Task: estimate the r2SCAN+rVV10 result for a (021)-oriented monoclinic Na5VWSe8 surface in C2, #5.
Answer: E_surf 0.2 J/m2

Task: estimate the a calculation of effective masses (r2SCAN on HSE06's structure, without spin-orbit coupling) result for Ge3N4 in P31c.
Answer: abs(Ec↑ − Ec↓) 0.00 eV, splitting between the lowest and next conduction bands at the conduction band minimum 1.66 eV, minimum splitting between the top two valence bands near the VBM 0.37 eV, mh* along the lightest direction 0.50 m_0, highest hole effective mass in any crystal direction 44.03 m_0 and energy separation between the VBM and the opposite-spin valence band edge 0.00 eV

Task: estimate the r2SCAN+rVV10 result for Sc3AlO6 in R-3.
Answer: formation enthalpy -3.8 eV/atom

Q: What does r2SCAN+rVV10 give for a (11-22)-oriented trigonal ScAl2AsTe3 surface in P3m1, #156?
A: The E_surf is 0.7 J/m2.

Q: What does DFT (r2SCAN) give for a (132)-oriented monoclinic Sr2Ca3LaCu2Zn4Si6 surface in C2/m, #12?
A: The vacuum work function is 3.6 eV.

Task: estimate the DFT (r2SCAN) result for hexagonal pentacopper silicide in P-62m, #189.
Answer: hydrogen adsorption energy calculated with the r²SCAN functional -0.50 eV

Q: What does r2SCAN+rVV10 give for In9Se8 in P-6m2?
A: The formation enthalpy is -0.5 eV/atom.

Q: What does DFT (r2SCAN) give for orthorhombic MgRu4Ga12 in Amm2, #38?
A: The cell volume per atom is 17 Å3/atom.

Task: estimate the DFT (r2SCAN) result for Ca2Zr3O8 in P-1.
Answer: volumetric mass density 4.41 g cm⁻³ and atomization energy per atom 6.94 eV/atom

Q: What does derived from the study of a defect (r2SCAN, against HSE06's band edges), and from the study of self-trapping (r2SCAN, with the carrier's self-interaction removed) give for trigonal aluminium vanadate in P3_121, #152?
A: The hole-to-proton replacement energy is -1.86 eV.

Q: What does DFT-PBEsol give for cubic Ca6Mg23 in Fm-3m, #225?
A: The volumetric mass density is 1.75 g cm⁻³, the formation energy ΔEcp relative to the most competing phases is 10 meV per atom and the DOS(EF) is 0.61 per eV per atom.

Task: estimate the DFT (r2SCAN) result for the neutral Si vacancy in orthorhombic Si3C3H4 in Imm2, #44 (silicon-rich environment).
Answer: formation energy 0.2 eV

Task: estimate the DFT (r2SCAN) result for a (0001)-oriented rhombohedral Ca3Pb3Bi6Te16 surface in R-3m, #166.
Answer: vacuum work function 5.9 eV

Q: What does r2SCAN+rVV10 give for Sc3TaC3 in P21/m?
A: The bulk modulus B0 is 153 GPa.

Q: What does hybrid DFT (HSE06) give for rhombohedral GaIr(BO3)2 in R-3, #148?
A: The computed band gap is 4.3 eV.

Task: estimate the DFT (r2SCAN) result for AlNp6O12 in R-3.
Answer: volumetric mass density 10.15 g cm⁻³, formation energy ΔEcp relative to the most competing phases 93 meV per atom, atomization energy per atom 6.83 eV/atom and DOS(EF) 0.23 per eV per atom

Task: estimate the DFT (r2SCAN) result for La5O5(O2)3 in Cm (remark: the magnetic order is undecided).
Answer: highest magnetic moment on any atom 0.35 Bohr magnetons, μ0M 0.05 T and FM stabilisation energy against the most favourable competing order 0.0 meV per magnetic atom

Task: estimate the the study of a defect (r2SCAN+rVV10, along one configuration coordinate) result for a substitutional Ge impurity at the As site in tetragonal MgGa2SnAs4 in I-42m, #121.
Answer: Huang–Rhys parameter S of the defect center 12.5 and acceptor emission bandwidth at RT 0.29 eV

Task: estimate the DD-r2SCANH with spin-orbit coupling result for monoclinic Zn3Al6SiP4Se8 in P2, #3.
Answer: computed band gap 3.1 eV

Q: What does r2SCAN+rVV10 give for BaCaSi in P-62m?
A: The volumetric mass density is 3.48 g cm⁻³, the formation energy ΔEcp relative to the most competing phases is 58 meV per atom, the atomization energy per atom is 3.58 eV/atom and the DOS(EF) is 0.01 per eV per atom.

Task: estimate the DFT (r2SCAN) result for Sr3SbBr3 in I4132.
Answer: formation enthalpy -2.0 eV/atom

Task: estimate the r2SCAN+rVV10 result for ZnInGa2AsS4 in P1.
Answer: cell volume per atom 23 Å3/atom

Task: estimate the r2SCAN+rVV10 result for tetragonal BaSc2Ge2 in I4/mmm, #139.
Answer: volumetric mass density 4.53 g cm⁻³, formation energy ΔEcp relative to the most competing phases 94 meV per atom, atomization energy per atom 4.52 eV/atom and DOS(EF) 0.04 per eV per atom

Q: What does DFT (r2SCAN) give for hexagonal Mg2PtGa3 in P6_3/mmc, #194 (NSP calculation)?
A: The volumetric mass density is 7.53 g cm⁻³, the atomization energy per atom is 3.41 eV/atom and the DOS(EF) is 0.208 per eV per atom.